{"formula": "intermetallic BaSn₃", "sg": "P6₃/mmc, #194", "xc": "DFT-r2SCAN", "Bader volume averaged over Ba sites [Å3]": 29.2, "Bader volume averaged over Sn sites [Å3]": 33.4}
{"formula": "KTlCuCl3", "sg": "Cmcm", "xc": "DFT-r2SCAN", "r2SCAN gap without SOC [eV]": 2.02}
{"formula": "yttrium magnesium sulfide Y₅MgS₆", "sg": "C2/m, #12", "xc": "DFT-r2SCAN", "elastic constant C44 [GPa]": 70.1, "elastic constant C55 [GPa]": 73.5, "elastic constant C66 [GPa]": 52.5, "elastic constant C15 [GPa]": -31.2, "elastic constant C25 [GPa]": 30.8, "elastic constant C35 [GPa]": -1.3}
{"formula": "intermetallic Ti₂Al", "sg": "P6₃/mmc, #194", "xc": "DFT-r2SCAN", "DOS at the Fermi level [per eV per atom]": 1.00}
{"formula": "intermetallic La₅Rh", "sg": "C2/m, #12", "xc": "DFT-r2SCAN", "net spin moment [μB per atom]": 0.00}
{"formula": "lutetium iron oxide LuFe₂O₄", "sg": "Pm, #6", "xc": "r2SCAN+U", "average Bader charge of Lu [e]": 2.18, "average Bader charge of Fe [e]": 1.66, "average Bader charge of O [e]": -1.37}
{"formula": "intermetallic ScZnSn", "sg": "P6₃/mmc, #194", "xc": "DFT-r2SCAN", "formation enthalpy [eV atom⁻¹]": -0.51}
{"formula": "lanthanum niobium oxide La₅Nb₂O₁₂", "sg": "C2/m, #12", "xc": "DFT-r2SCAN", "rigidity modulus [GPa]": 55.8, "Young's modulus [GPa]": 148, "Poisson coefficient": 0.33, "mass per unit volume [g cm⁻³]": 5.99, "hydrostatic bulk modulus [GPa]": 141, "AU": 0.16}
{"formula": "intermetallic Pd₂Au₃Al₂", "sg": "C2/m, #12", "xc": "DFT-r2SCAN", "V/N [Å³/atom]": 15.8}
{"formula": "Sm(OH)₂Cl", "sg": "Pnma, #62", "xc": "DFT-HSE06", "remark": "4f levels left out", "computed minimum vertical gap between the valence and conduction bands [eV]": 6.18}
{"formula": "intermetallic NiRuPt₂", "sg": "Pmmm, #47", "xc": "DFT-HSE06", "computed band gap Eg [eV]": 0.00}
{"formula": "CsPbBiI6", "sg": "P312", "xc": "r2SCAN shifted to the HSE06 gap+SOC", "n⊥c (λ = 589 nm)": 2.67, "index of refraction along c at a wavelength of 589 nm": 2.55}
{"formula": "intermetallic Ca₂RuSn₂", "sg": "C2/m, #12", "xc": "DFT-r2SCAN", "Ru–Sn nearest-neighbor distance [Å]": 2.61, "Ca–Sn nearest-neighbor distance [Å]": 3.14, "Ca–Ru nearest-neighbor distance [Å]": 3.22}
{"formula": "intermetallic V₅Mo₄Al", "sg": "P4/mmm, #123", "xc": "DFT-r2SCAN", "computed band gap Eg [eV]": 0.00}
{"formula": "Ca₂BN₂", "sg": "I4/mmm, #139", "xc": "DFT-r2SCAN", "net spin moment [μB per atom]": 0.16}
{"formula": "Li2PO2N", "sg": "Cmc21", "xc": "DFT-r2SCAN", "electric field gradient Vzz at O [×10²¹ V/m²]": 8.58, "asymmetry parameter η of the O EFG tensor": 0.03, "O quadrupolar coupling magnitude [MHz]": 5.31, "highest pure quadrupole resonance frequency of oxygen [MHz]": 1.59, "electric field gradient Vzz at N [×10²¹ V/m²]": 5.76, "asymmetry parameter η of the N EFG tensor": 0.58}